Compound	Symmetry	System	Functional	Formation energy per atom [eV atom⁻¹]	observed
alpha-AgAlO₂	-	-	r²SCAN	-2.18	-
BaNi₃V₂O₈(OH)₂	R-3m	-	r²SCAN+U	-2.01	-
K2CuVS4	Fddd	-	r²SCAN	-1.21	-
NaNO₂	Imm2	NSP calculation	r²SCAN+U	-1.01	NaNO2 (Imm2): formation enthalpy -358.65 kJ/mol (298 K)
CuIn₂AsS₂	I-4m2	-	r²SCAN+rVV10	-0.51	-
Sc₅SnTe₅	C2/m	-	r²SCAN+rVV10	-1.29	-
Fe₅Ir₄	I4/mmm	-	r²SCAN	-0.06	-
4H-GaSe	-	-	r²SCAN+rVV10	-0.68	GaSe (phase not stated): formation enthalpy -161.2 kJ/mol
CaGa₂O₄	Pna2₁	-	r²SCANh	-2.48	-
YAl	Pm-3m	-	r²SCAN	-0.44	-
CaPtSi3	I4mm	-	GGA-PBEsol	-0.72	-
MgPd₈	I4/mmm	-	r²SCAN	-0.23	-
Y₃As₂Se	Immm	-	r²SCAN	-1.95	-
SnBr₂	Pnma	-	optB86b-vdW	-0.80	formation enthalpy -63.6 kcal/mol, or -0.919 eV/atom (single crystal, 298 K)
YTa2N4	Cmcm	-	r²SCAN	-1.57	-
Bi₆TeO₁₂	R-3	-	r²SCAN	-1.28	-
CuNi₉O₁₀	P-1	-	r²SCAN+U	-1.17	-
CaCu₂O₂	I4₁/amd	-	r²SCAN	-1.54	-
Sc₂Co₃Si₅	C2/c	-	r²SCAN	-0.68	-
RbGe₃As₃	Pnma	-	r²SCAN	-0.26	-
Ba₃In₂O₅Cl₂	I4/mmm	-	r²SCAN+rVV10	-2.60	-
NaSn₅	P-42₁m	-	r²SCAN	-0.07	-
CaPdIn₂	Cmcm	-	r²SCAN+rVV10	-0.71	-
Sc₅Te₃	P6₃/mcm	-	r²SCAN	-0.92	-
Cd2ZnS3	Cc	-	r²SCAN+rVV10	-0.84	-
Ca₂Cu₃	Cmce	-	r²SCAN	-0.10	-
CsKTiO₃	C2/c	-	r²SCAN	-2.62	-
Cu₂MgSnTe₄	I-42m	-	HSE	-0.45	-
HfTi₄N₄	I4/m	-	r²SCAN	-1.76	-
ZrV₂Te₄	C2/m	-	r²SCAN+rVV10	-0.78	-
Li₃P	P6₃/mmc	-	HSE06+D3	-0.87	-
Mn3Ga2Al	Cmmm	-	r²SCAN	-0.27	-